At the DFT-PBEsol level, a two-dimensional crystal of Ga$_5$InS$_3$Se$_3$ shows an average nearest-neighbor distance of 2.401 Å, a vertical distance between the top and bottom atoms of 5.001 Å, a length of lattice vector a of 3.711 Å, a unit-cell parameter b of 19.28 Å, an average nearest-neighbor distance around In (CN = 4) of 2.525 Å and an average nearest-neighbor distance around Ga (CN = 4) of 2.437 Å.

At the DFT-PBEsol level, the (0001) surface of dhcp Pd [P63/mmc] (11.3 Å film) shows an average nearest-neighbor distance of 2.737 Å, a slab thickness between the outermost nuclei of 9.010 Å and a minimum interatomic distance of 2.737 Å.

According to DFT-PBE, a (001)-oriented surface of Mn$_2$Fe$_3$ intermetallic [Immm] (12.5-Å-thick slab) (remark: doubtful) has an average nearest-neighbor distance of 2.418 Å, a slab thickness between the outermost nuclei of 11.05 Å and a minimum interatomic distance of 2.357 Å.

At the DFT (r2SCAN) level, the (100) ferroelectric sodium nitrite surface (7.1-Å-thick slab) shows an average nearest-neighbor distance of 1.535 Å, a slab thickness between the outermost nuclei of 5.323 Å and a minimum interatomic distance of 1.264 Å.

According to DFT-PBEsol, the (100) surface of CdHfAs2O8 [I-4m2] (10.3 Å film) has an average nearest-neighbor distance of 1.792 Å, a slab thickness between the outermost nuclei of 9.494 Å and a minimum interatomic distance of 1.671 Å.

At the DFT (r2SCAN) level, a (110)-oriented surface of hafnium nickel silicide Hf$_2$Ni$_3$Si$_4$ [Cmce] (9.6-Å-thick slab) shows an average nearest-neighbor distance of 2.369 Å, a slab thickness between the outermost nuclei of 8.957 Å and a minimum interatomic distance of 2.225 Å.

At the DFT-PBE level, the (11$\bar{2}$0) Ga$_2$PSb surface [R$\bar{3}$m] (7.4-Å-thick slab) shows an average nearest-neighbor distance of 2.569 Å, a slab thickness between the outermost nuclei of 5.838 Å and a minimum interatomic distance of 2.380 Å.

According to DFT-PBEsol, the (110) surface of TiMnGa2 [Pmmm] (8.8 Å film) has an average nearest-neighbor distance of 2.613 Å, a slab thickness between the outermost nuclei of 6.969 Å and a minimum interatomic distance of 2.576 Å.

At the PBE+D3(BJ) level, a two-dimensional crystal of Sb$_2$SeTe$_2$ [R3m] (3-layer slab) shows an average nearest-neighbor distance of 2.948 Å, a vertical distance between the top and bottom atoms of 26.72 Å and an average interlayer distance d of 9.743 Å.

According to DFT (r2SCAN), the (110) gamma-copper(I) iodide surface [F$\bar{4}$3m] (6.3-Å-thick slab) has an average nearest-neighbor distance of 2.554 Å, a slab thickness between the outermost nuclei of 4.670 Å and a minimum interatomic distance of 2.544 Å.

According to DFT-PBEsol, the (100) GeMn$_2$Si surface [P2$_1$] (4.6-Å-thick slab) has an average nearest-neighbor distance of 2.381 Å, a slab thickness between the outermost nuclei of 3.258 Å and a minimum interatomic distance of 2.332 Å.

According to DFT-PBE, a (10$\bar{1}$0)-oriented surface of titanium zirconium nitride TiZr$_2$N$_3$ [P$\bar{3}$m1] (5.5-Å-thick slab) has an average nearest-neighbor distance of 2.042 Å, a slab thickness between the outermost nuclei of 4.212 Å and a minimum interatomic distance of 1.931 Å.

At the DFT-PBE level, the (010) surface of MgZn3O4 [Amm2] (4.0 Å film) shows an average nearest-neighbor distance of 1.929 Å, a slab thickness between the outermost nuclei of 2.756 Å and a minimum interatomic distance of 1.885 Å.

At the DFT-PBEsol level, a (010)-oriented surface of titanium platinum silicide TiPtSi$_2$ [Pmn2$_1$] (16.4-Å-thick slab) shows an average nearest-neighbor distance of 2.499 Å, a slab thickness between the outermost nuclei of 14.83 Å and a minimum interatomic distance of 2.417 Å.

According to DFT-PBE, the (001) surface of rock-salt InN [Fm-3m] (9.4 Å film) has an average nearest-neighbor distance of 2.327 Å, a slab thickness between the outermost nuclei of 7.014 Å and a minimum interatomic distance of 2.325 Å.

At the DFT-PBEsol level, a (001)-oriented surface of WMo$_2$ intermetallic [Fmmm] (6.7-Å-thick slab) shows an average nearest-neighbor distance of 2.656 Å, a slab thickness between the outermost nuclei of 4.286 Å and a minimum interatomic distance of 2.656 Å.